Calculated properties

Task: estimate the r2SCAN result for an O atom (bonded to 1 Ga and 2 Zn; 3.16 Å from the defect) at interstitial H (charge +1; as a hydroxyl; nearest metals Ga at 2.4 Å, Zn at 2.6 Å, Ga at 2.6 Å, Ga at 3.1 Å and Zn at 3.1 Å) in a-InGaZnO$_4$ (remark: such values missed their lab check; a learned potential made the glass).
Answer: oxygen-17 quadrupolar coupling C_Q 4.65 MHz and electric-field-gradient (EFG) asymmetry η 0.08